formula	symmetry	case	lab value	theory	remark	result
Be5S4Te	I-4m2	-	-	hybrid DFT (HSE06)	-	theoretical smallest direct gap 2.630 eV; hole mass (harmonic mean over directions) 0.431 m_e
rhombohedral barium ruthenium fluoride BaRuF6	R-3m	-	-	DFT (r2SCAN)	-	volume 14.6 Å³/atom
TaP	I41md	-	-	Hartree-Fock+SOC	-	volume 16.4 Å³/atom
MnGe4	Im-3m	-	-	hybrid DFT (HSE06)	-	net moment 0.74 μB/atom
Mn3CdN	Pm-3m	-	-	PET-OMat-S (machine-learned potential)	not the ground state	longitudinal speed of sound in a polycrystal 4.497 km/s; transverse speed of sound in a polycrystal 2.029 km/s; elastic Debye temperature 290.1 K
trigonal HgBe5S3Se3	P3m1	-	-	DFT (PBEsol)	-	theoretical band gap 1.32 eV
rhombohedral KLi2AsBr6	R-3	-	-	DFT (r2SCAN)	-	lowest optical phonon at the zone centre (negative if imaginary) 57.69 cm⁻¹; mean electronic relative permittivity 3.402; long-wavelength refractive index (mean over directions) 1.844; birefringence (extraordinary less ordinary index) -0.248
orthorhombic V-Cr-Pt compound VCrPt4	Pmmm	-	-	SevenNet-l3i5 (machine-learned potential)	-	energy of formation -0.41 eV/atom
half-Heusler ZrIrAs	-	-	-	SCAN	-	energy of formation -1.17 eV/atom
chalcopyrite-type ZnSnP2	-	+0.8% biaxial strain in the (100) plane	unstrained ZnSnP2 (I-42d): band gap 1.45 eV (298 K)	PBEsol+D3(BJ)	-	theoretical band gap 0.70 eV
monoclinic ordered CsKCdTe1.5Se0.5	C2	-	-	DFT (r2SCAN)	-	mean electron mass 0.20 m_e
monoclinic lithium yttrium bismuth telluride Li2YBiTe4	P2/m	-	-	hybrid DFT (HSE06)	-	theoretical band gap 1.78 eV
Cu2SiS3	Cmc21	+0.75% biaxial strain in the (010) plane	unstrained Cu2SiS3 (phase not stated): band gap 2.56 eV	DFT (PBEsol)	-	theoretical band gap 1.17 eV
hexagonal Cd-Ag compound CdAg3	P-6m2	-	-	DFT (r2SCAN)	doubtful	mean Fermi velocity 12.17 10⁵ m/s
BaPtBiO6	P312	+1% uniaxial strain along [11-20], other dimensions held	-	AM05	-	density of states within about 0.2 eV of the Fermi level 0.870 states/eV per atom
HfTi2GeO8	Immm	-	-	TASK	-	theoretical band gap 2.76 eV